First-principles data

pristine surface of amorphous InGaZnO$_4$, O atom (bonded to Ru, and to Zn of the surface) of intact adsorbed RuO4, coverage 0.86 per nm² by PBEsol ΔSCF on r2SCAN+rVV10 geometries (remark: not checked against measurements; one small patch, and a learned potential made the glass; less sure, as electrons probably drifted into a level that the hole pulls down) => ΔE$_B$(O 1s) relative to Ru-bonded O in RuO$_4$ gas -2.59 eV